Simulation summary

PET-OMAD-S (machine-learned potential) run on ScCd in Pm-3m, keeping the AgCd lattice finished: bulk modulus B = 131 GPa